Calculated properties

## bcc Co
PBE results
remark: doubtful: the cell is unstable against strain in DFT
elastic constant C11: 184.0 GPa
elastic constant C12: 206.9 GPa
elastic constant C44: 131.3 GPa

## Ag3In3N2Bi2 (P4mm)
PET-OMat-S (machine-learned potential) results
elastic constant C11: 21.77 GPa
elastic constant C12: 94.90 GPa
elastic constant C13: 41.39 GPa
elastic constant C33: 47.49 GPa
elastic constant C44: 9.94 GPa

## PbSi4Ge5 (I-4m2)
SevenNet-0 (machine-learned potential) results
elastic constant C11: 88.76 GPa
elastic constant C12: 42.87 GPa
elastic constant C13: 46.68 GPa
elastic constant C33: 75.34 GPa
elastic constant C44: -1.77 GPa

## Ag2NiSn (Fm-3m)
MACE-MPA-0 (machine-learned potential) results
elastic constant C11: 81.27 GPa
elastic constant C12: 103.7 GPa
elastic constant C44: 46.19 GPa

## InBN2 (P3m1)
MACE-MPA-0 (machine-learned potential) results
remark: doubtful: the cell is unstable against strain in DFT
elastic constant C11: 74.64 GPa
elastic constant C12: 313.8 GPa
elastic constant C13: 94.05 GPa
elastic constant C33: 472.8 GPa
elastic constant C44: 71.86 GPa

## GdScO3 (P3m1)
MACE-MPA-0+D3(BJ) (machine-learned potential) results
elastic constant C11: 234.2 GPa
elastic constant C12: 156.2 GPa
elastic constant C13: 104.8 GPa
elastic constant C33: 184.3 GPa
elastic constant C44: 80.19 GPa

## Fe3GaC (Pm-3m)
PBEsol results
remark: doubtful
elastic constant C11: 496.0 GPa
elastic constant C12: 127.7 GPa
Poisson's ratio (Hill average): 0.315
longitudinal speed of sound in a polycrystal: 7.016 km/s

## fcc Fe (Fm-3m)
LAK results
remark: not the ground state; doubtful
elastic constant C11: 118.5 GPa
elastic constant C12: 173.2 GPa
elastic constant C44: 119.6 GPa
expt.: C11 154 GPa (fcc, 1428 K), C12 122 GPa (fcc, 1428 K), C44 77 GPa (fcc, 1428 K)

## Al3NAsSb (P3m1)
PET-MAD-S 1.6 (machine-learned potential) results
elastic constant C11: 26.47 GPa
elastic constant C12: 130.6 GPa
elastic constant C13: 51.80 GPa
elastic constant C33: 183.1 GPa
elastic constant C44: 27.32 GPa

## PbHgSeTe (P3m1)
PBE results
elastic constant C11: 42.23 GPa
elastic constant C12: 20.37 GPa
elastic constant C13: 15.27 GPa
elastic constant C33: 30.45 GPa
elastic constant C44: -8.65 GPa

## SrCaZr2O6 (P4/mmm)
MACE-MPA-0 (machine-learned potential) results
elastic constant C11: 319.0 GPa
elastic constant C12: 80.90 GPa
elastic constant C13: 77.76 GPa
elastic constant C33: 322.0 GPa
elastic constant C44: -5.99 GPa

## face-centered cubic Ta
PBEsol results
remark: doubtful: the cell is unstable against strain in DFT
elastic constant C11: 106.5 GPa
elastic constant C12: 249.2 GPa
elastic constant C44: 52.77 GPa